Calculated properties

| Crystal | Case | Theory | Remark | Result |
|---|---|---|---|---|
| gaseous WF5(NHMe)⁺ | doublet, cation of: pentafluoro(methylamido)tungsten | ωB97X-D3(BJ) | the ion is at best metastable | shortest W-F distance (center to ligand) 1.797 Å; longest W-F distance (center to ligand) 1.816 Å; W-N distance 2.180 Å; smallest F-W-F angle 89 degrees; largest F-W-F angle 165 degrees; smallest F-W-N angle 82 degrees |
| gaseous WF6(NHMe2) | name: (dimethylamine)hexafluorotungsten | ωB97X-D3(BJ) | - | shortest W-F distance (center to ligand) 1.865 Å; longest W-F distance (center to ligand) 1.879 Å; W-N distance 2.316 Å; smallest F-W-F angle 77 degrees; largest F-W-F angle 149 degrees; smallest F-W-N angle 72 degrees |
| gaseous WF5(hmds) | hmds: bis(trimethylsilyl)amido | PBE0-D3(BJ) | - | shortest W-F distance (centre to ligand) 1.854 Å; longest W-F distance (centre to ligand) 1.883 Å; W-N distance (centre to ligand) 1.900 Å; intrinsic atomic orbital charge on the central W 2.32 e; Bader charge on the central W 3.40 e |
| gaseous WF5(SH)⁺ | doublet, cation of: pentafluoro(sulfanyl)tungsten | ωB97X-D3(BJ) | - | shortest W-F distance (center to ligand) 1.791 Å; longest W-F distance (center to ligand) 1.815 Å; W-S distance 2.629 Å; smallest F-W-F angle 89 degrees; largest F-W-F angle 164 degrees; smallest F-W-S angle 80 degrees |
| gaseous WF5(OMe) | - | PBE0-D3(BJ) | - | shortest W-F distance (centre to ligand) 1.842 Å; longest W-F distance (centre to ligand) 1.857 Å; W-O distance (centre to ligand) 1.810 Å; intrinsic atomic orbital charge on the central W 2.38 e; Bader charge on the central W 3.49 e |
| gaseous WF3Cl⁻ | doublet, anion of: chlorotrifluorotungsten | ωB97X-D3(BJ) | - | shortest W-F distance (center to ligand) 1.864 Å; longest W-F distance (center to ligand) 1.934 Å; W-Cl distance 2.372 Å; smallest Cl-W-F angle 91 degrees; largest Cl-W-F angle 180 degrees; smallest F-W-F angle 89 degrees |